Calculated properties

Pca2_1 Hf$_{0.5}$Zr$_{0.5}$O$_{2}$(111) ferroelectric capacitor with Rh(111) electrodes under short-circuit boundary conditions, single-domain ordered-alloy slab with 8 cation planes, face-centered cubic rhodium strained to match it, abrupt contacts, P = 0 for cubic fluorite, planes indexed in the direction of P by r2SCAN+rVV10 (remark: not checked against measurements) → mean cation Bader charge q$_{Bader}$ in cation plane 7 2.67 e, mean cation Bader charge q$_{Bader}$ in cation plane 8 2.54 e
ferroelectric Pca2_1 Hf$_{0.5}$Zr$_{0.5}$O$_{2}$(001) film sandwiched between Re(0001) electrodes under short-circuit conditions, 8 cation planes thick, ordered alloy, hcp Re strained to fit the film, abrupt single-domain model, polarization counted from cubic fluorite, planes counted from the interface that the polarization points away from by r2SCAN+rVV10 (remark: not checked against measurements; the electrode is strained by up to 5.5%) → mean cation Bader charge q$_{Bader}$ in cation plane 7 2.67 e, mean cation Bader charge q$_{Bader}$ in cation plane 8 2.38 e
(0001)-oriented wurtzite AlN between short-circuited nitrogen-terminated VN(111) electrodes, 8-cation-layer film, NaCl-type VN coherently strained to it, single domain, atomically abrupt interfaces, polarization pointing from layer 1 to the last layer by r2SCAN+rVV10 (remark: not checked against measurements; the electrode is strained by up to 5.6%; an electrode reconstructed) → mean cation Bader charge q$_{Bader}$ in cation plane 7 2.40 e, mean cation Bader charge q$_{Bader}$ in cation plane 8 2.41 e
ferroelectric Pca2_1 Hf$_{0.5}$Zr$_{0.5}$O$_{2}$(001) film sandwiched between Ti-terminated TiN(111) electrodes under short-circuit conditions, 8 cation planes thick, ordered alloy, rock-salt TiN strained to fit the film, abrupt single-domain model, polarization counted from cubic fluorite, with 1/2 N added for each outermost cation at its top interface, polarized away from the top interface, planes counted from the interface that the polarization points away from by r2SCAN+rVV10 (remark: not checked against measurements; the film became distorted at an interface) → mean cation Bader charge q$_{Bader}$ in cation plane 7 2.54 e, mean cation Bader charge q$_{Bader}$ in cation plane 8 1.97 e
w-ZnO(0001) capacitor (Pd(111) electrodes, shorted, V = 0), thickness 8 cation planes, fcc-Pd strained in plane to the ferroelectric, atomically sharp interfaces, monodomain, plane index increasing along P by r2SCAN+rVV10 (remark: not checked against measurements) → mean cation Bader charge q$_{Bader}$ in cation plane 7 1.27 e, mean cation Bader charge q$_{Bader}$ in cation plane 8 1.10 e
ferroelectric Pca2_1 HfO$_{2}$(001) film sandwiched between Au(111) electrodes under short-circuit conditions, 8 cation planes thick, fcc Au strained to fit the film, abrupt single-domain model, polarization counted from cubic fluorite, planes counted from the interface that the polarization points away from by r2SCAN+rVV10 (remark: not checked against measurements; an electrode reconstructed) → mean cation Bader charge q$_{Bader}$ in cation plane 7 2.66 e, mean cation Bader charge q$_{Bader}$ in cation plane 8 2.54 e
ferroelectric Pca2_1 ZrO$_{2}$(001) film sandwiched between Pd(111) electrodes under short-circuit conditions, 8 cation planes thick, fcc Pd strained to fit the film, abrupt single-domain model, polarization counted from cubic fluorite, planes counted from the interface that the polarization points away from by r2SCAN+rVV10 (remark: not checked against measurements; the electrode is strained by up to 5.9%) → mean cation Bader charge q$_{Bader}$ in cation plane 7 2.68 e, mean cation Bader charge q$_{Bader}$ in cation plane 8 2.48 e
ferroelectric Pca2_1 Hf$_{0.5}$Zr$_{0.5}$O$_{2}$(001) film sandwiched between Mo(110) electrodes under short-circuit conditions, 8 cation planes thick, ordered alloy, bcc Mo strained to fit the film, abrupt single-domain model, polarization counted from cubic fluorite, with 1 O added for each outermost cation at its top interface, polarized away from the top interface, planes counted from the interface that the polarization points away from by r2SCAN+rVV10 (remark: not checked against measurements) → mean cation Bader charge q$_{Bader}$ in cation plane 7 2.66 e, mean cation Bader charge q$_{Bader}$ in cation plane 8 2.28 e
ferroelectric Pca2_1 Hf$_{0.5}$Zr$_{0.5}$O$_{2}$(001) film sandwiched between Zr-terminated ZrN(111) electrodes under short-circuit conditions, 8 cation planes thick, ordered alloy, rock-salt ZrN strained to fit the film, abrupt single-domain model, polarization counted from cubic fluorite, planes counted from the interface that the polarization points away from by r2SCAN+rVV10 (remark: not checked against measurements; the electrode is strained by up to 6.7%) → mean cation Bader charge q$_{Bader}$ in cation plane 7 2.63 e, mean cation Bader charge q$_{Bader}$ in cation plane 8 1.87 e
metal-ferroelectric-metal stack of (001)-oriented Pca2_1 Hf$_{0.5}$Zr$_{0.5}$O$_{2}$ and Si-terminated CoSi$_{2}$(001) at zero bias, 16 cation planes thick, ordered alloy, fluorite-type CoSi2 strained to fit the film, abrupt single-domain model, polarization counted from cubic fluorite, planes counted from the interface that the polarization points away from by r2SCAN+rVV10 (remark: not checked against measurements; the electrode is strained by up to 5.1%) → mean cation Bader charge q$_{Bader}$ in cation plane 7 2.67 e, mean cation Bader charge q$_{Bader}$ in cation plane 8 2.67 e, mean cation Bader charge q$_{Bader}$ in cation plane 9 2.67 e, mean cation Bader charge q$_{Bader}$ in cation plane 10 2.67 e, mean cation Bader charge q$_{Bader}$ in cation plane 11 2.67 e, mean cation Bader charge q$_{Bader}$ in cation plane 12 2.67 e
metal-ferroelectric-metal stack of (001)-oriented P4mm PbZr$_{0.5}$Ti$_{0.5}$O$_{3}$ and Cu(001) electrodes at zero bias, 17 cation planes thick, ending in (Zr,Ti)O2, ordered alloy, fcc Cu strained to fit the film, abrupt single-domain model, planes counted from the interface that the polarization points away from by r2SCAN+rVV10 (remark: not checked against measurements) → mean cation Bader charge q$_{Bader}$ in cation plane 7 2.47 e, mean cation Bader charge q$_{Bader}$ in cation plane 8 1.40 e, mean cation Bader charge q$_{Bader}$ in cation plane 9 2.47 e, mean cation Bader charge q$_{Bader}$ in cation plane 10 1.40 e, mean cation Bader charge q$_{Bader}$ in cation plane 11 2.47 e, mean cation Bader charge q$_{Bader}$ in cation plane 12 1.40 e
IrAl/Hf$_{0.5}$Zr$_{0.5}$O$_{2}$/IrAl capacitor (polar Pca2_1 (001) film, (110) electrodes, short-circuited), 8 cation planes thick, ordered alloy, CsCl-type IrAl strained to fit the film, abrupt single-domain model, polarization counted from cubic fluorite, polarized from bottom to top, with one O vacancy in the outermost layer at the bottom interface, one per 79 Å², neutral cell, planes counted from the interface that the polarization points away from by r2SCAN+rVV10 (remark: not checked against measurements) → mean cation Bader charge q$_{Bader}$ in cation plane 7 2.66 e, mean cation Bader charge q$_{Bader}$ in cation plane 8 2.44 e
a shorted capacitor of wurtzite AlN (0001) between Ta(111) electrodes, 8 cation planes thick, bcc Ta strained to fit the film, abrupt single-domain model, planes counted from the interface that the polarization points away from by r2SCAN+rVV10 (remark: not checked against measurements; an electrode reconstructed) → mean cation Bader charge q$_{Bader}$ in cation plane 7 2.40 e, mean cation Bader charge q$_{Bader}$ in cation plane 8 1.94 e
ferroelectric Pca2_1 Hf$_{0.5}$Zr$_{0.5}$O$_{2}$(001) film sandwiched between W(110) electrodes under short-circuit conditions, 8 cation planes thick, ordered alloy, bcc W strained to fit the film, abrupt single-domain model, polarization counted from cubic fluorite, with Ta in place of all the outermost cations and 1/2 O added for each outermost cation at its top interface, polarized toward the top interface, planes counted from the interface that the polarization points away from by r2SCAN+rVV10 (remark: not checked against measurements) → mean cation Bader charge q$_{Bader}$ in cation plane 7 2.66 e, mean cation Bader charge q$_{Bader}$ in cation plane 8 2.43 e
metal-ferroelectric-metal stack of (001)-oriented Pca2_1 Hf$_{0.5}$Zr$_{0.5}$O$_{2}$ and Si-terminated MoSi$_{2}$(001) at zero bias, 8 cation planes thick, ordered alloy, tetragonal MoSi2 strained to fit the film, abrupt single-domain model, polarization counted from cubic fluorite, polarized from bottom to top, with one O moved from the film's outermost layer into the electrode at the bottom interface, one per 53 Å², neutral cell, planes counted from the interface that the polarization points away from by r2SCAN+rVV10 (remark: not checked against measurements) → mean cation Bader charge q$_{Bader}$ in cation plane 7 2.66 e, mean cation Bader charge q$_{Bader}$ in cation plane 8 2.39 e
tetragonal (P4mm) KNbO$_{3}$(001) sandwiched between IrO$_{2}$-terminated SrIrO$_{3}$(001) electrodes under short-circuit conditions, 17 cation planes thick, ending in KO, cubic perovskite SrIrO3 strained to fit the film, abrupt single-domain model, planes counted from the interface that the polarization points away from by r2SCAN+rVV10 (remark: not checked against measurements) → mean cation Bader charge q$_{Bader}$ in cation plane 7 0.83 e, mean cation Bader charge q$_{Bader}$ in cation plane 8 2.87 e, mean cation Bader charge q$_{Bader}$ in cation plane 9 0.83 e, mean cation Bader charge q$_{Bader}$ in cation plane 10 2.87 e, mean cation Bader charge q$_{Bader}$ in cation plane 11 0.83 e, mean cation Bader charge q$_{Bader}$ in cation plane 12 2.87 e
w-AlN(0001) capacitor (W(110) electrodes, shorted, V = 0), 8 cation planes thick, bcc W strained to fit the film, abrupt single-domain model, planes counted from the interface that the polarization points away from by r2SCAN+rVV10 (remark: not checked against measurements) → mean cation Bader charge q$_{Bader}$ in cation plane 7 2.39 e, mean cation Bader charge q$_{Bader}$ in cation plane 8 2.20 e
metal-ferroelectric-metal stack of (001)-oriented P4mm PbTiO$_{3}$ and Pt(001) electrodes at zero bias, 13 cation planes thick, ending in PbO, fcc Pt strained to fit the film, abrupt single-domain model, planes counted from the interface that the polarization points away from by r2SCAN+rVV10 (remark: not checked against measurements) → mean cation Bader charge q$_{Bader}$ in cation plane 7 1.43 e, mean cation Bader charge q$_{Bader}$ in cation plane 8 2.29 e, mean cation Bader charge q$_{Bader}$ in cation plane 9 1.43 e, mean cation Bader charge q$_{Bader}$ in cation plane 10 2.29 e, mean cation Bader charge q$_{Bader}$ in cation plane 11 1.43 e, mean cation Bader charge q$_{Bader}$ in cation plane 12 2.29 e
metal-ferroelectric-metal stack of (001)-oriented P4mm BaTiO$_{3}$ and Fe(001) electrodes at zero bias, 17 cation planes thick, ending in TiO2, bcc Fe strained to fit the film, abrupt single-domain model, planes counted from the interface that the polarization points away from by r2SCAN+rVV10 (remark: not checked against measurements) → mean cation Bader charge q$_{Bader}$ in cation plane 7 2.29 e, mean cation Bader charge q$_{Bader}$ in cation plane 8 1.56 e, mean cation Bader charge q$_{Bader}$ in cation plane 9 2.29 e, mean cation Bader charge q$_{Bader}$ in cation plane 10 1.56 e, mean cation Bader charge q$_{Bader}$ in cation plane 11 2.29 e, mean cation Bader charge q$_{Bader}$ in cation plane 12 1.56 e
metal-ferroelectric-metal stack of (001)-oriented P4mm PbZr$_{0.5}$Ti$_{0.5}$O$_{3}$ and Ag(001) electrodes at zero bias, 17 cation planes thick, ending in PbO, ordered alloy, fcc Ag strained to fit the film, single domain, planes counted from the interface that the polarization points away from by r2SCAN+rVV10 (remark: not checked against measurements; an interface reacted) → mean cation Bader charge q$_{Bader}$ in cation plane 7 1.40 e, mean cation Bader charge q$_{Bader}$ in cation plane 8 2.46 e, mean cation Bader charge q$_{Bader}$ in cation plane 9 1.40 e, mean cation Bader charge q$_{Bader}$ in cation plane 10 2.46 e, mean cation Bader charge q$_{Bader}$ in cation plane 11 1.40 e, mean cation Bader charge q$_{Bader}$ in cation plane 12 2.46 e
(0001)-oriented wurtzite AlN between short-circuited titanium-terminated TiN(111) electrodes, 10-cation-layer film, NaCl-type TiN coherently strained to it, single domain, atomically abrupt interfaces, polarization pointing from layer 1 to the last layer by r2SCAN+rVV10 (remark: not checked against measurements) → mean cation Bader charge q$_{Bader}$ in cation plane 7 2.40 e, mean cation Bader charge q$_{Bader}$ in cation plane 8 2.40 e, mean cation Bader charge q$_{Bader}$ in cation plane 9 2.40 e, mean cation Bader charge q$_{Bader}$ in cation plane 10 1.46 e
RuO$_{2}$(110)/BaTiO$_{3}$(001)/RuO$_{2}$(110) capacitor (P4mm film, O-terminated electrodes) under short-circuit conditions, 11 cation planes thick, ending in TiO2, rutile RuO2 strained to fit the film, abrupt single-domain model, planes counted from the interface that the polarization points away from by r2SCAN+rVV10 (remark: not checked against measurements) → mean cation Bader charge q$_{Bader}$ in cation plane 7 2.28 e, mean cation Bader charge q$_{Bader}$ in cation plane 8 1.56 e, mean cation Bader charge q$_{Bader}$ in cation plane 9 2.28 e, mean cation Bader charge q$_{Bader}$ in cation plane 10 1.57 e, mean cation Bader charge q$_{Bader}$ in cation plane 11 2.22 e
a shorted capacitor of wurtzite AlN (0001) between Pd(110) electrodes, 8 cation planes thick, fcc Pd strained to fit the film, abrupt single-domain model, planes counted from the interface that the polarization points away from by r2SCAN+rVV10 (remark: not checked against measurements) → mean cation Bader charge q$_{Bader}$ in cation plane 7 2.39 e, mean cation Bader charge q$_{Bader}$ in cation plane 8 2.30 e